First-principles data

SiO₂(001) (P4₁2₁2)/GdTaO₄(111̄) (P2/c) heterostructure
functional: r²SCAN+rVV10 with HSE06 band edges
remark: 4f levels left out
VBO (SiO₂ relative to GdTaO₄): -0.385 eV
CBO (SiO₂ relative to GdTaO₄): 1.57 eV

BaAgSb(0001) (P6₃/mmc)/InSe(0001) (R3m)
functional: r²SCAN+rVV10
work of separation: 0.571 J/m^2
shortest interatomic distance across the interface: 3.16 angstrom
interface dipole barrier: -2.93 eV

MgBr₂(0001) (P3̄m1)/La₂GeI₂(0001) (R3̄m) heterostructure
functional: r²SCAN+rVV10 with HSE06 band edges
VBO (MgBr₂ relative to La₂GeI₂): -2.82 eV
CBO (MgBr₂ relative to La₂GeI₂): 2.01 eV

In0.5625Ga0.4375As/AlAs0.4375Sb0.5625 on In0.625Al0.375As(001)
functional: HSE06 + SOC
CBO (AlAs₀.₄₃₇₅Sb₀.₅₆₂₅ relative to In₀.₅₆₂₅Ga₀.₄₃₇₅As): 0.953 eV
VBO (In₀.₅₆₂₅Ga₀.₄₃₇₅As relative to AlAs₀.₄₃₇₅Sb₀.₅₆₂₅): 0.0221 eV
calculated band gap Eg of In₀.₅₆₂₅Ga₀.₄₃₇₅As: 0.540 eV
calculated band gap Eg of AlAs₀.₄₃₇₅Sb₀.₅₆₂₅: 1.52 eV

Ho(0001) (P6₃/mmc)/BaSe(100) (Fm3̄m)
functional: r²SCAN+rVV10
shortest interatomic distance across the interface: 2.89 angstrom
interface dipole barrier: 1.23 eV

MoB(001) (I4₁/amd)/AlN(101̄0) (P6₃mc)
functional: r²SCAN+rVV10
shortest interatomic distance across the interface: 2.12 angstrom
interface dipole barrier: 0.0821 eV

YGa₃ (Pm3̄m)
functional: DFT-r2SCAN
weight gain in the first step of aluminum uptake: 36.2 %

CuS₂(100) (Pa3̄)/Al₂O₃(0001) (R3̄c)
functional: r²SCAN+rVV10
shortest interatomic distance across the interface: 2.46 angstrom
interface dipole barrier: -1.14 eV

TlInTeO6 (P321)
functional: DFT-HSE06
calculated Eg^dir: 2.03 eV
bandgap calculated with spin–orbit coupling (SOC): 2.03 eV

PtTeS/PtTeSe heterobilayer
functional: r²SCAN+rVV10
Eb: 15.6 meV/Å^2
vertical distance between the layers: 3.20 angstrom
interfacial dipole step ΔV: 0.201 eV

RbF(100) (Fm3̄m)/CaZrO₃(001) (Pnma) heterostructure, fit 2
functional: r²SCAN+rVV10 with HSE06 band edges
VBO (RbF relative to CaZrO₃): -3.03 eV
CBO (RbF relative to CaZrO₃): -0.925 eV

Mo₃Si(110) (Pm3̄n)/ZnS(110) (F4̄3m)
functional: r²SCAN+rVV10
remark: this method failed a lab check: work of separation
work of separation: 2.19 J/m^2

MgI₂(0001) (P3̄m1)/CdSe(112̄0) (P6₃mc) heterostructure, fit 4
functional: r²SCAN+rVV10 with HSE06 band edges
VBO (MgI₂ relative to CdSe): -0.716 eV
CBO (MgI₂ relative to CdSe): 1.97 eV

Bi₄Se₃(0001) (R3̄m)/TiO₂(101) (I4₁/amd)
functional: r²SCAN+rVV10
shortest interatomic distance across the interface: 2.91 angstrom
interface dipole barrier: -0.842 eV

CdS(101̄0) (P6₃mc)/BaS₃(101) (P4̄2₁m), fit 2
functional: r²SCAN+rVV10
work of separation: 0.600 J/m^2
shortest interatomic distance across the interface: 2.64 angstrom
interface dipole barrier: 1.25 eV

inverse spinel magnesium orthostannate (Imma)
functional: DFT-r2SCAN
calculated Eg^dir: 3.46 eV

Im-3m Fe(100) on I4/mmm Ba2SnO4(001)
functional: r²SCAN+rVV10
shortest interatomic distance across the interface: 2.05 angstrom
interface dipole barrier: 2.94 eV

Al₂O₃(100) (β-gallia structure) with a Pd(001) overlayer
functional: r²SCAN+rVV10
interface distance d_int: 2.37 angstrom

MoO₃(100) (Pnma)/Ba₂CaWO₆(110) (I4/m)
functional: r²SCAN+rVV10
work of separation: 0.579 J/m^2
shortest interatomic distance across the interface: 2.70 angstrom
interface dipole barrier: 2.69 eV

Mn₂FeB₂ (I4̄m2)
functional: DFT-r2SCAN
epitaxial strain on MgO(001) at the optimal symmetry-conserving lattice match: 1.4 %
minimum coincidence cell area A_min on MgO(001) for misfit up to 2%: 9 Å²
in-plane strain for the best simple symmetry-conserving match to (001)-oriented MgO: 1.4 %
in-plane strain for the best simple epitaxial match to (001)-oriented MgO: 1.4 %

Ti(0001) (P6₃/mmc) contact to MgGeN₂(100) (Pna2₁)
functional: r²SCAN+rVV10 with HSE06 band edges
remark: this method failed a lab check: a barrier's change between two metals on one substrate
electron Schottky barrier: 1.24 eV
hole Schottky barrier: 2.93 eV

Al(100) (Fm3̄m) contact to BaWO₄(001) (I4₁/a)
functional: r²SCAN+rVV10 with HSE06 band edges
remark: this method failed a lab check: a barrier's change between two metals on one substrate
electron Schottky barrier: 0.794 eV
hole Schottky barrier: 5.42 eV

ZrSi3 (Cmcm), partner: Al(001)
functional: r²SCAN+rVV10
work of adhesion to Al(001) (r2SCAN+rVV10): 2.39 J/m^2
r2SCAN+rVV10 wetting ratio with Al(001): 0.98
Al(001) interface energy σ_int from r2SCAN+rVV10: 0.64 J/m^2

Li₂O(111) (Fm3̄m)/K₃P(0001) (P6₃/mmc) heterostructure
functional: r²SCAN+rVV10 with HSE06 band edges
VBO (Li₂O relative to K₃P): -2.42 eV
CBO (Li₂O relative to K₃P): 3.37 eV